Computed values

orthorhombic Mn₆B₂Si (#71), neutral silicon vacancy (12-fold site), 36-atom cell, from the pure elements by hybrid DFT (HSE06) (remark: doubtful: it includes the strain energy of another functional's geometry) => energy of formation -17.46 eV
triclinic MoTlOI₄ (#1), neutral iodine vacancy (site 2 of 2), 28-atom cell, from the pure elements by DFT (r2SCAN) (remark: not the ground state; doubtful: it includes the strain energy of another functional's geometry) => energy of formation 1.46 eV
hexagonal Hf₃Rh₃Ni₂B (#189), neutral hafnium antisite on the rhodium site, 27-atom cell, from the pure elements by r2SCAN+rVV10 => energy of formation 2.09 eV
SrCaMgPAs (Cmc21), neutral As vacancy, 60-atom cell, from the pure elements by BEEF-vdW (remark: doubtful: it includes the strain energy of another functional's geometry) => energy of formation 3.97 eV